DFT results

Compound  System  Functional  Remark  Adsorption energy (negative if bound) [eV]
TaCl5 adsorbed on amorphous HfO2 with 6.7 OH per nm²  coverage 0.84 per nm², intact  HSE06-D3//r²SCAN+rVV10  not checked against measurements; one small patch, and a learned potential made the glass; a bond of the surface opens  -2.56